Formula, System, Functional, Remark, Result
amorphous InGaZnO4 generated with a cooling rate of 3 K/ps, "O atom (neighbours Ga at 1.82 Å (which has 4 O), Zn at 1.92 Å (4 O), In at 2.10 Å (4 O); 2.59 Å from the defect) at an O vacancy with one H 2.1 Å away (charge -1; as H on metal; the missing O was bonded to 2 In, 1 Ga and 1 Zn; the metals nearest to the vacant site are In at 1.3 Å, In at 2.1 Å, Ga at 2.3 Å, Zn at 2.7 Å and Ga at 3.4 Å)", HSE06 ΔSCF on r2SCAN geometries, "not checked against measurements; a learned potential made the glass; metals trap two of the electrons, and in HSE06 such forms are almost never as stable as charge +1; without the cell's charged background, about 0.2 eV higher per unit of positive charge", O 1s XPS binding energy shift vs. the mean over O atoms in the defect-free film -0.36 eV
second TS in the oxidation of the Si-Ge linkage of the Si(OH)F2-GeH3 SiGe cluster by anionic HO2⁻ in aqueous solution, "3 further explicit waters, etchant at 1 mol/L, multistep oxidation; at this point: Ge-O forms, Si-Ge breaks, O-O breaks and H transfer", B3LYP-D4/C-PCM, -, r(Si–Ge_leaving) 2.532 Å; magnitude of the imaginary wavenumber 413 cm^-1
wurtzite GaN, "defect pair of a substitutional manganese impurity at the gallium site and a substitutional boron impurity at the gallium site, charge +1, spin 3/2, about C1 symmetry, nucleus: Ga with 4 N at 1.93 to 2.00 Å, 3.25 Å from the atom with the most spin", DD-PBE0 on HSE06 geometries, -, ⁶⁹Ga quadrupolar coupling constant C_Q 16.4 MHz; Voronoi atomic spin population ρ 0.010 electrons
a Si dangling bond (backed by three C) near the interface of SiO2 on 4H-SiC(11-20), "0.8 Å into the 4H-SiC from interface 1, total charge +1, reaction: Si-H + H in a bond of the channel → bare Si + H2", HISS, one path at one site in one model; the bonds that change differ from those named; the H2 is bound to the site; may include a change elsewhere in the stack; the same calculation in HSE06 missed its lab check, "IS energy w.r.t. neutral DB + H2(g) + h⁺ at E_VBM(4H-SiC) -2.40 eV; transition-state energy relative to the neutral DB, H2 gas and a hole at the 4H-SiC valence-band edge -1.14 eV; final-state energy referenced to the neutral dangling bond on its own, gaseous H2 and a hole at the valence-band top of 4H-SiC -2.12 eV"
the reaction Mo(PF3)4* → Mo(PF3)3* + PF3* on Si-terminated Mo5Si3(110), -, RPBE//rev-vdW-DF2, this method puts whole depositions too far uphill, ΔE_r (each adsorbed species calculated separately) -0.66 eV
β-Si3N4 (10-10) surface without adsorbates, "surface N atom (bonded to 3 Si; 2.0 Å below the adsorbate-free surface's top heavy atom; N-Si 1.75 to 1.77 Å) beside intact adsorbed aniline, coverage 0.76 per nm²", HSE06 ΔSCF on r2SCAN+rVV10 geometries, "its lab check passed, but had no case like this; at best metastable, as a reacted form is lower; a bond of the surface opens", "N 1s BE (vs. E_vac of the adsorbate-free surface, one-point calibration to experiment) 403.42 eV; XPS chemical shift of N 1s from the substrate component -0.16 eV"
O out-diffusion at the Si/Ti-terminated Ti5Si3(0001) surface, "the most weakly bound atom of an adsorbed layer of 10.4 O atoms/nm² (5 per cell), with the others left on the surface, from its most stable site up to 2.15 Å deep to that on the surface", rev-vdW-DF2 + harmonic transition-state theory, not checked against measurements; the saddle leads to a state with another adatom moved, decimal logarithm of the rate constant k in reciprocal seconds at 200 °C -15.3; decimal logarithm of the rate constant k in reciprocal seconds at 300 °C -10.4; decimal logarithm of the rate constant k in reciprocal seconds at 400 °C -6.9
AlBrI2 adsorbed on Al-terminated D023-ZrAl3(110), -, rev-vdW-DF2, "this method missed its lab check on binding energies; some starts fell apart, so it may be short-lived", "ΔG of adsorption at 200 °C and a pressure of 10 Pa, harmonic adsorbate model -1.21 eV; ΔG of adsorption at 300 °C and a pressure of 10 Pa, harmonic adsorbate model -0.94 eV; ΔG of adsorption at 400 °C and a pressure of 10 Pa, harmonic adsorbate model -0.67 eV"
H at an interstitial site in amorphous In-Ga-Zn oxide (In:Ga:Zn = 1:3:2 at. ratio), "Fermi level at the conduction band minimum, against ½H2", HISS, a learned potential made the glass; not checked against measurements, standard deviation of the defect formation energy across sites (q = +1) 0.27 eV
reaction Cu(hfac)(vtms)* → Cu(vtms)* + hfac* on Al-terminated θ-CuAl2(001) precovered with 13.7 H per nm², "1.83 nm² cell, hfac: hexafluoroacetylacetonate, vtms: vinyltrimethylsilane, SiC5H12", harmonic transition-state theory on rev-vdW-DF2, "this method missed its lab check on clean surfaces' barriers; the surface itself rearranges; the layer rearranges into a higher form than its reference, and a lower one may exist; it may split as it lands; may include a further rebuilding of the surface; may be too fast, as any rise to the separated fragments isn't counted", log10 k_f(200 °C) in s⁻¹ 12.3; log10 k_f(300 °C) in s⁻¹ 12.3; log10 k_f(400 °C) in s⁻¹ 12.4
Ge on the Si site near the interface of SiO2 on Si3N4, "0.9 Å into the amorphous SiO2 from interface 2, at a site bonded to 1 N + 3 O", hybrid DFT (HSE06), one site in one model; this method missed its lab check; includes rebonding, ΔQ (0/-2) 9.6 amu^½ Å
amorphous In-Ga-O with In:Ga = 1:1, "O atom (bonded to 2 In and 2 Ga; to 1 In and 2 Ga without the defect; 3.49 Å from the defect) at an O vacancy (charge 0; the missing O was bonded to 1 In and 2 Ga; nearest metals In at 1.3 Å, Ga at 1.6 Å, In at 3.5 Å, Ga at 3.5 Å and Ga at 3.5 Å)", LAK on r2SCAN geometries, "such values missed their lab check; a learned potential made the glass; includes a lasting rearrangement of the glass; the sign means little, as η is near 1", C_Q(¹⁷O) 2.57 MHz